DFT-PBEsol run on LaCdGa in P6_3/mmc finished: volume = 24.5 Å³/atom